First-principles data

crystal, space group, theory, remark, result
AsSAt, P2_1/m, PET-MAD-S 1.6 (machine-learned potential), doubtful: it relaxed to a cell whose proportions differ from the given one's by over 8%, volume 33.6 Å^3/atom
Heusler MnIr2Ga, -, HSE06, -, lowest optical phonon frequency at Γ (imaginary shown as negative) 151.6 cm⁻¹